Task: estimate the N12 result for Zr₆Ga₂P (P6̄2m).
Answer: average DOS within approximately ±0.4 eV of the Fermi level 0.945 states/eV per atom

Task: estimate the DFT (r2SCAN) result for Co₄PdNi (P6̄m2).
Answer: average DOS within approximately ±0.4 eV of the Fermi level 0.688 states/eV per atom, spin polarization near the Fermi level -58.02 % and largest atomic spin magnetic moment 1.991 μ_B